DFT results

Task: estimate the r2SCAN+D3(BJ) result for a neutral Cd-on-Na antisite (site 2 of 2) in Na₂CdSnCl₆ (space group #146) (30-atom supercell, elemental reference states).
Answer: formation enthalpy 3.50 eV

Q: What does PET-OMat-S (machine-learned potential) give for W₃MoC₄ (100) (space group #44) (5.8 Å thick)?
A: The surface energy is 3.55 J m-2.